{"formula": "W2Mo2SSe7", "sg": "Pm", "xc": "r2SCAN+D3(BJ)", "remark": "doubtful", "CBM effective mass [m_e]": 0.54}
{"formula": "NaNbO3", "sg": "R3m", "case": "+1.6% uniaxial strain along [0001]", "xc": "PBEsol", "CBM effective mass [m_e]": 0.74}
{"formula": "In4GaP4As", "sg": "Cm", "case": "under biaxial strain of -1% in the (001) plane", "xc": "PBEsol", "CBM effective mass [m_e]": 0.04}
{"formula": "vacancy-ordered double perovskite Cs2TiCl6", "xc": "PBE", "CBM effective mass [m_e]": 3.43}
{"formula": "Ga5AlAs5P", "sg": "P3m1", "xc": "PBEsol", "CBM effective mass [m_e]": 0.09}
{"formula": "SnO2", "sg": "P4_2/nmc", "xc": "PBEsol+SOC", "CBM effective mass [m_e]": 0.15, "measured": "SnO2 (P42/mnm): electron mass = 0.3 m_e (density-of-states)"}
{"formula": "Mg3Zn3SSe5", "sg": "Cm", "case": "under biaxial strain of +1.5% in the (001) plane", "xc": "LDA", "CBM effective mass [m_e]": 0.13}
{"formula": "Cd4Mg3ZnTe8", "sg": "I-4m2", "case": "at 0.5 GPa", "xc": "PBEsol", "CBM effective mass [m_e]": 0.10}
{"formula": "WSSe", "case": "sheet", "xc": "PBE", "CBM effective mass [m_e]": 0.34}
{"formula": "bütschliite K2CaC2O6", "xc": "LDA", "CBM effective mass [m_e]": 1.06}
{"formula": "ZnIn2S4", "sg": "I-4", "xc": "PBE+D3", "CBM effective mass [m_e]": 0.18}
{"formula": "BaPbHf2O6", "sg": "P4/mmm", "case": "under biaxial strain of -1.6% in the (001) plane", "xc": "PBEsol", "CBM effective mass [m_e]": 0.77}
{"formula": "ordered AlSe0.25S0.75", "sg": "Pm", "xc": "PBEsol", "CBM effective mass [m_e]": 0.94}
{"formula": "MgZn2Se3", "sg": "Pmm2", "xc": "PBE", "CBM effective mass [m_e]": 0.13}
{"formula": "Rb2Cr2O7", "sg": "C2/c", "case": "-1.5% [010] uniaxial strain", "xc": "LDA", "remark": "doubtful", "CBM effective mass [m_e]": 5.74}
{"formula": "In3Al3P2As4", "sg": "Cm", "case": "under biaxial strain of +0.8% in the (010) plane", "xc": "PBEsol", "CBM effective mass [m_e]": 0.07}
{"formula": "BaSrHfZrO6", "sg": "P2/m", "xc": "RPBE", "remark": "doubtful: the result may have an error that comes from the set-up or the analysis", "CBM effective mass [m_e]": 0.52}
{"formula": "Al3As2Sb", "sg": "Imm2", "xc": "PBE", "CBM effective mass [m_e]": 0.33}
{"formula": "Y3In2N5", "sg": "R-3m", "xc": "PBE", "CBM effective mass [m_e]": 0.50}
{"formula": "ordered Sn0.5Si0.5O2", "sg": "Cmmm", "case": "at 3 GPa", "xc": "LDA", "CBM effective mass [m_e]": 0.30}
{"formula": "Sr2HfZrO6", "sg": "Amm2", "xc": "r2SCAN", "CBM effective mass [m_e]": 0.72}
{"formula": "beta-quartz SiO2", "xc": "PBEsol", "CBM effective mass [m_e]": 0.52, "measured": "SiO2 (amorphous): electron mass = 0.5 m_e (film, tunnelling effective mass, thermally grown thin oxide, Fowler-Nordheim tunnelling)"}
{"formula": "cubic Bi2Sn2O7", "xc": "WC", "CBM effective mass [m_e]": 0.39}
{"formula": "Ge8SSe7", "sg": "Cm", "case": "+2.4% biaxial strain in the (001) plane", "xc": "rev-vdW-DF2", "CBM effective mass [m_e]": 0.27}